compound  system  functional  remark  transition level below conduction band (+1/-1, between each charge's most stable site) [eV]
interstitial H in amorphous InGaZnO4 of low density (5.24 g/cm³)  168-atom sample no. 2  DFT (r2SCAN)  a learned potential made the glass; not checked against measurements; the RPA puts such levels lower in energy; the trap may ionise in a larger cell  -0.61